crystal  space group  method  result
Cu2MgSiSe2S2  Fmm2  DFT (r2SCAN)  electron occupation of the 3d subshell per copper atom 9.8; barycentre of the filled part of the Cu 3d band referenced to the valence band edge Ev -1.70 eV; electron occupation of the 3p subshell per silicon atom 2.2; electron occupation of the 4p subshell per selenium atom 4.9; barycentre of the filled part of the Se 4p band referenced to the valence band edge Ev -3.58 eV; electron occupation of the 3p subshell per sulfur atom 4.9
NaFe3(SO4)2(OH)6  C2  r2SCAN+U  electron occupation of the 2p subshell per oxygen atom 5.0; barycentre of the filled part of the O 2p band referenced to the valence band edge Ev -3.37 eV
SrPdF4  Fddd  DFT (r2SCAN)  electron occupation of the 4d subshell per palladium atom 8.4; barycentre of the filled part of the Pd 4d band referenced to the valence band edge Ev -1.36 eV; electron occupation of the 2p subshell per fluorine atom 5.7; barycentre of the filled part of the F 2p band referenced to the valence band edge Ev -4.50 eV
Sc2Fe3Sn  P6_3/mmc  DFT (r2SCAN)  electron occupation of the 5p subshell per tin atom 3.5; tin 5p band centre (filled states only, Fermi level at zero) -3.22 eV
C14H14N2O6Sn  C2/c  r2SCAN+rVV10  electron occupation of the 2p subshell per nitrogen atom 3.5; barycentre of the filled part of the N 2p band referenced to the valence band edge Ev -4.18 eV; electron occupation of the 1s subshell per hydrogen atom 0.7; barycentre of the filled part of the H 1s band referenced to the valence band edge Ev -6.03 eV; electron occupation of the 5s subshell per tin atom 1.0; barycentre of the filled part of the Sn 5s band referenced to the valence band edge Ev -6.38 eV
LaIn3  P6_3/mmc  DFT (r2SCAN)  electron occupation of the 5d subshell per lanthanum atom 2.4; lanthanum 5d band centre (filled states only, Fermi level at zero) -2.10 eV; electron occupation of the 4f subshell per lanthanum atom 0.1; lanthanum 4f band centre (filled states only, Fermi level at zero) -1.19 eV; electron occupation of the 5s subshell per indium atom 1.1; indium 5s band centre (filled states only, Fermi level at zero) -5.19 eV
K3IrBr6  P21/c  r2SCAN+rVV10  electron occupation of the 3p subshell per potassium atom 6.0; barycentre of the filled part of the K 3p band referenced to the valence band edge Ev -12.91 eV; electron occupation of the 5d subshell per iridium atom 7.6; barycentre of the filled part of the Ir 5d band referenced to the valence band edge Ev -1.98 eV; electron occupation of the 4p subshell per bromine atom 5.5; barycentre of the filled part of the Br 4p band referenced to the valence band edge Ev -2.35 eV
La2SbO2  I4/mmm  DFT (r2SCAN)  electron occupation of the 5d subshell per lanthanum atom 1.4; lanthanum 5d band centre (filled states only, Fermi level at zero) -3.73 eV; electron occupation of the 4f subshell per lanthanum atom 0.2; lanthanum 4f band centre (filled states only, Fermi level at zero) -3.09 eV; electron occupation of the 5s subshell per antimony atom 1.7; antimony 5s band centre (filled states only, Fermi level at zero) -8.46 eV
LaPtZnGe2  P4/nmm  DFT (r2SCAN)  electron occupation of the 5d subshell per lanthanum atom 2.2; lanthanum 5d band centre (filled states only, Fermi level at zero) -2.91 eV; electron occupation of the 4f subshell per lanthanum atom 0.2; lanthanum 4f band centre (filled states only, Fermi level at zero) -1.83 eV; electron occupation of the 5d subshell per platinum atom 8.9; platinum 5d band centre (filled states only, Fermi level at zero) -4.19 eV
TlYMgBr6  P-31c  r2SCAN+rVV10  electron occupation of the 6s subshell per thallium atom 2.0; barycentre of the filled part of the Tl 6s band referenced to the valence band edge Ev -3.25 eV; electron occupation of the 6p subshell per thallium atom 0.8; electron occupation of the 4d subshell per yttrium atom 1.7; electron occupation of the 4p subshell per bromine atom 5.5; barycentre of the filled part of the Br 4p band referenced to the valence band edge Ev -1.85 eV
RbNdTe4  P4/nbm  r2SCAN+rVV10  electron occupation of the 4p subshell per rubidium atom 6.0; barycentre of the filled part of the Rb 4p band referenced to the valence band edge Ev -11.79 eV; electron occupation of the 5d subshell per neodymium atom 2.0; electron occupation of the 5s subshell per tellurium atom 1.8; barycentre of the filled part of the Te 5s band referenced to the valence band edge Ev -11.31 eV; electron occupation of the 5p subshell per tellurium atom 4.4
Ca2Ni16In  R3m  DFT (r2SCAN)  electron occupation of the 3d subshell per nickel atom 8.9; nickel 3d band centre (filled states only, Fermi level at zero) -2.03 eV; electron occupation of the 5s subshell per indium atom 1.3; indium 5s band centre (filled states only, Fermi level at zero) -7.19 eV; electron occupation of the 5p subshell per indium atom 2.6; indium 5p band centre (filled states only, Fermi level at zero) -4.39 eV
BaRhIrAs2  I-4m2  DFT (r2SCAN)  electron occupation of the 5p subshell per barium atom 6.0; barium 5p band centre (filled states only, Fermi level at zero) -14.30 eV; electron occupation of the 4d subshell per rhodium atom 8.2; rhodium 4d band centre (filled states only, Fermi level at zero) -3.33 eV; electron occupation of the 5d subshell per iridium atom 7.9; iridium 5d band centre (filled states only, Fermi level at zero) -3.59 eV
BaPdPtGe2  I-4m2  DFT (r2SCAN)  electron occupation of the 4s subshell per germanium atom 1.6; germanium 4s band centre (filled states only, Fermi level at zero) -8.73 eV; electron occupation of the 4p subshell per germanium atom 3.0; germanium 4p band centre (filled states only, Fermi level at zero) -3.22 eV
Ca2Rh4Ga3Ge  P-4m2  DFT (r2SCAN)  electron occupation of the 4s subshell per germanium atom 1.4; germanium 4s band centre (filled states only, Fermi level at zero) -9.18 eV; electron occupation of the 4p subshell per germanium atom 2.8; germanium 4p band centre (filled states only, Fermi level at zero) -3.60 eV
YPd4Sn  Pbam  DFT (r2SCAN)  electron occupation of the 5p subshell per tin atom 2.8; tin 5p band centre (filled states only, Fermi level at zero) -3.70 eV